First-principles data

the splitting of adsorbed SiH3Cl into adsorbed SiH2Cl and one hydrogen adatom on the silicon-terminated (10-11) plane of hexagonal MoSi2 was studied in rev-vdW-DF2 (remark: the saddle is mainly another motion than the bond's breaking; further bonds break past the saddle), where its length of the breaking Si-H bond in the transition state equals 1.51 angstrom, its abs(ν_imag) at the TS, rigid slab equals 47 cm^-1, its total net Bader charge of the adsorbed species in the TS geometry equals -0.03 e and its zero-point energy contribution to the forward activation barrier equals -0.03 eV. Within rev-vdW-DF2, the reaction SiH3OC(CH3)(CHC(CH3)(O))* → SiH2OC(CH3)(CHC(CH3)(O))* + H* on Co/Si-terminated CoSi(100) (remark: it probably has a faster way to split) is found to have a length of the breaking Si-H bond in the transition state of 2.43 angstrom, an abs(ν_imag) at the TS, rigid slab of 343 cm^-1, a total net Bader charge of the adsorbed species in the TS geometry of -0.88 e and a zero-point energy contribution to the forward activation barrier of -0.04 eV. the reaction SiH3Cl* → SiH2Cl* + H* on W(110) was studied in rev-vdW-DF2 (remark: it probably has a faster way to split), where its length of the breaking Si-H bond in the transition state equals 1.92 angstrom, its abs(ν_imag) at the TS, rigid slab equals 346 cm^-1, its total net Bader charge of the adsorbed species in the TS geometry equals -0.74 e and its zero-point energy contribution to the forward activation barrier equals -0.03 eV. Within rev-vdW-DF2, Si3H8(a) + Br(a) → SiH3SiH2SiH2(a) + HBr(a) on tetragonal WSi2(112) (Si-terminated) is found to have a length of the breaking Si-H bond in the transition state of 1.80 angstrom, a length of the forming H-Br bond in the transition state of 1.86 angstrom, an abs(ν_imag) at the TS, rigid slab of 629 cm^-1, a total net Bader charge of the adsorbed species in the TS geometry of -0.37 e and a zero-point energy contribution to the forward activation barrier of -0.10 eV. Si3H8* → SiH3SiH2SiH2* + H* on the Si-terminated CoSi2(111) surface was studied in rev-vdW-DF2 (remark: the saddle is mainly another motion than the bond's breaking), where its length of the breaking Si-H bond in the transition state equals 1.54 angstrom, its abs(ν_imag) at the TS, rigid slab equals 98 cm^-1, its total net Bader charge of the adsorbed species in the TS geometry equals -0.01 e and its zero-point energy contribution to the forward activation barrier equals -0.04 eV. Within rev-vdW-DF2, the reaction SiHCH3* → SiCH3* + H* on Ru/Si-terminated CsCl-type RuSi(110) is found to have a length of the breaking Si-H bond in the transition state of 3.44 angstrom, an abs(ν_imag) at the TS, rigid slab of 490 cm^-1, a total net Bader charge of the adsorbed species in the TS geometry of 0.42 e and a zero-point energy contribution to the forward activation barrier of -0.08 eV. Within rev-vdW-DF2, the decomposition of surface-bound SiH3OH to surface-bound SiH2OH and hydrogen adatom on Mo(110) (remark: it probably has a faster way to split) is found to have a length of the breaking Si-H bond in the transition state of 1.90 angstrom, an abs(ν_imag) at the TS, rigid slab of 305 cm^-1, a total net Bader charge of the adsorbed species in the TS geometry of -0.68 e and a zero-point energy contribution to the forward activation barrier of 0.01 eV. SiHN(CH3)2* → SiN(CH3)2* + H* on the Si-terminated NiSi2(111) surface was studied in rev-vdW-DF2, where its length of the breaking Si-H bond in the transition state equals 1.79 angstrom, its abs(ν_imag) at the TS, rigid slab equals 118 cm^-1, its total net Bader charge of the adsorbed species in the TS geometry equals -0.50 e and its zero-point energy contribution to the forward activation barrier equals -0.09 eV. the reaction SiHI2* → SiI2* + H* on Si-terminated C54-TiSi2(111) was studied in rev-vdW-DF2, where its length of the breaking Si-H bond in the transition state equals 2.27 angstrom, its abs(ν_imag) at the TS, rigid slab equals 110 cm^-1, its total net Bader charge of the adsorbed species in the TS geometry equals -0.79 e and its zero-point energy contribution to the forward activation barrier equals -0.05 eV. Si3H8* dissociation to SiH3SiH2SiH2* and H* on the Ni/Si-terminated NiSi(111) surface with 2.6 preadsorbed Si atoms per nm² (periodic surface cell of 1.16 square nanometres) was studied in rev-vdW-DF2, where its length of the breaking Si-H bond in the transition state equals 1.71 angstrom, its abs(ν_imag) at the TS, rigid slab equals 247 cm^-1, its total net Bader charge of the adsorbed species in the TS geometry equals -0.25 e and its zero-point energy contribution to the forward activation barrier equals -0.10 eV. SiH2Br* → SiHBr* + H* on the Si-terminated NbSi2(10-12) surface was studied in rev-vdW-DF2 (remark: further bonds break past the saddle), where its length of the breaking Si-H bond in the transition state equals 1.99 angstrom, its abs(ν_imag) at the TS, rigid slab equals 425 cm^-1, its total net Bader charge of the adsorbed species in the TS geometry equals -0.69 e and its zero-point energy contribution to the forward activation barrier equals -0.06 eV. bond scission in SiH2N(CH3)2* yielding SiHN(CH3)2* + H* on Si-terminated TiSi(210) (axes chosen so that b < c < a) was studied in rev-vdW-DF2, where its length of the breaking Si-H bond in the transition state equals 1.80 angstrom, its abs(ν_imag) at the TS, rigid slab equals 349 cm^-1, its total net Bader charge of the adsorbed species in the TS geometry equals -0.54 e and its zero-point energy contribution to the forward activation barrier equals -0.08 eV.